Calculated properties

compound, symmetry, case, functional, result, expt.
chalcopyrite-type zinc germanium phosphide, -, (102) surface, r²SCAN, surface energy γ 0.93 J/m2, -
ilmenite-type ZnSiO3, R-3, -, r²SCAN, formation energy from the elements -2.38 eV per atom, ZnSiO3 (phase not stated): formation enthalpy -1260 kJ/mol (298 K)
Cu2LiAsS4, No. 121, -, r²SCAN, atomic volume 18.8 A^3/atom, -
SnTe5, No. 10, -, GGA-PBEsol, calculated density 6.72 g/cm^3; signed distance to the hull of all other phases (positive above) 29 meV atom⁻¹; density of states at the Fermi level 0.46 per eV per atom, -